According to r2SCAN+rVV10, the short-circuited TiN(111)/wz-Al$_{0.67}$Sc$_{0.33}$N(0001)/TiN(111) heterostructure with each electrode terminated by its Ti plane (8 cation planes thick, ordered alloy with zigzag chains of the rarer cation, rock-salt TiN strained to fit the film, single domain, with Mg in place of all the outermost cations at its top interface, polarized away from the top interface) (remark: not checked against measurements; the electrode is strained by up to 5.6%) has an out-of-plane electric field E$_z$ inside the film (negative if antiparallel to P) of 0.7 MV/cm.
According to PBEsol on r2SCAN+rVV10 geometries, a shorted capacitor of polar (Pca21) Hf0.5Zr0.5O2 (001) between Si-ended CoSi2(001) electrodes (12 cation planes thick, ordered alloy, fluorite-type CoSi2 strained to fit the film, abrupt single-domain model, polarization counted from cubic fluorite) (remark: not checked against measurements; the electrode is strained by up to 5.1%) has an out-of-plane electric field E$_z$ inside the film (negative if antiparallel to P) of 0.1 MV/cm.
According to LDA on r2SCAN+rVV10 geometries, a w-Al$_{0.67}$Sc$_{0.33}$N(0001) capacitor (Mo(110) electrodes, shorted, V = 0) (8 cation planes thick, ordered alloy with zigzag chains of the rarer cation, bcc Mo strained to fit the film, abrupt single-domain model, with 1/3 N removed for each outermost cation at its top interface, polarized away from the top interface) (remark: not checked against measurements) has an out-of-plane electric field E$_z$ inside the film (negative if antiparallel to P) of 3.2 MV/cm.
According to TASK on r2SCAN+rVV10 geometries, a metal-ferroelectric-metal stack of (001)-oriented P4mm PbTiO$_3$ and Au(001) electrodes at zero bias (16 cation planes thick, ending in TiO$_2$ below and PbO above, fcc Au strained to fit the film, abrupt single-domain model, polarized toward the top interface) (remark: not checked against measurements; the electrode is strained by up to 5.7%) has an out-of-plane electric field E$_z$ inside the film (negative if antiparallel to P) of -3.3 MV/cm.
According to RPBE on r2SCAN+rVV10 geometries, a wurtzite-structured Al$_{0.75}$Y$_{0.25}$N(0001) thin film with zirconium-terminated ZrB$_2$(0001) top and bottom electrodes shorted together (thickness 8 cation layers, zigzag-chain ordering of the minority cation, ZrB$_2$ in the AlB$_2$ structure strained to the film's in-plane lattice, single domain, abrupt interfaces) (remark: not checked against measurements; the electrode is strained by up to 5.6%; carriers spilled into the film in r2SCAN+rVV10, so barriers and fields reflect a pinned band edge, not the interface) has an out-of-plane electric field E$_z$ inside the film (negative if antiparallel to P) of 11.1 MV/cm.
According to TASK on r2SCAN+rVV10 geometries, an orthorhombic (Pca2_1) Hf$_{0.5}$Zr$_{0.5}$O$_2$(001) ferroelectric capacitor with Mo(110) electrodes at zero bias (8 cation planes, ordered alloy film, bcc Mo strained in-plane to the film, monodomain with abrupt interfaces, P from cubic fluorite, top electrode's first atomic layer swapped entirely for Ru, down-polarized (away from the top interface)) (remark: not checked against measurements) has an out-of-plane electric field E$_z$ inside the film (negative if antiparallel to P) of -2.3 MV/cm.
At the PBEsol on r2SCAN+rVV10 geometries level, a shorted capacitor of polar (Pca21) Hf0.5Zr0.5O2 (001) between W(110) electrodes (8 cation planes thick, ordered alloy, bcc W strained to fit the film, abrupt single-domain model, polarization counted from cubic fluorite, with Sr in place of all the outermost cations and 1 O removed for each outermost cation at its top interface, polarized toward the top interface) (remark: not checked against measurements; the film became distorted at an interface) shows an out-of-plane electric field E$_z$ inside the film (negative if antiparallel to P) of 3.9 MV/cm.
According to LDA on r2SCAN+rVV10 geometries, a short-circuited oxide capacitor of tetragonal PbTiO$_3$ (001) (P4mm) on SrRuO$_3$(001) and under SrMoO$_3$(001), both electrodes with SrO termination (17 cation planes thick, ending in TiO2, cubic perovskite SrRuO3 and cubic perovskite SrMoO3 strained to fit the film, abrupt single-domain model, polarized away from the top interface) (remark: not checked against measurements; carriers spilled into the film in r2SCAN+rVV10, so barriers and fields reflect a pinned band edge, not the interface) has an out-of-plane electric field E$_z$ inside the film (negative if antiparallel to P) of -2.9 MV/cm.